Simulation summary

Calculations on a Zn atom (bonded to 3 O at 1.83 to 2.01 Å) in a-InGaZnO4 at a low density of 4.75 g/cm³ (melt-quench model no. 2, without defects) with r²SCAN with semicore states (remark: such values missed their lab check; a learned potential made the glass) yield a ⁶⁷Zn NMR quadrupolar coupling parameter C_Q of 53.7 MHz.